Formula, Symmetry, Functional, Result
CsCo2ClF5, "Ima2, orthorhombic", r²SCAN, formation energy -2.26 eV per atom
beta-SbO2, C2/c, r2SCANh, magnetic moment 0.00 μB per atom
6H-rubidium trichloromanganate, -, r2SCAN+U+rVV10, magnetic moment 0.00 μB per atom
ScOCl (scandium oxide chloride), "Pmmn, orthorhombic", r²SCAN, volume 19.2 Å³ per atom